compound  space group  method  remark  result
BaMoO3(111) [Pm-3m]/Ba5Nb4O15(0001) [P-3m1] Schottky contact  -  r2SCAN+rVV10 with HSE06 band edges  this method failed a lab check: a barrier's change between two metals on one substrate  electron barrier 0.262 eV; hole barrier 3.84 eV
W dissolved in Ag at 400 K  -  r²SCAN  -  free energy of segregation to grain boundaries -0.036 eV; segregation energy at the deepest site -0.082 eV; volume added per dissolved atom -0.340 Å³
Fm-3m Cu(111) on P63/mmc GaSe(0001)  -  r2SCAN+rVV10  -  shortest distance across 2.46 Å; interface dipole 0.876 eV
monoclinic Cd2Ge2AsP3  C2, No. 5  r²SCAN  -  density 4.83 g/cm³; energy above competing phases 3 meV/atom; cohesive energy 3.03 eV/atom